DFT results

- EuMgH4 in Cmc21: r²SCAN and HSE06 highest longitudinal piezoelectric constant e 0.62 C m⁻², maximum longitudinal piezoelectric coefficient d_33* 20.1 pC/N, highest shear-mode piezoelectric charge coefficient 24.3 pC/N, magnitude of the hydrostatic piezoelectric strain constant 6.1 pC/N, maximum longitudinal piezoelectric voltage coefficient 184 mV m/N, max. coupling kt² 6.5 %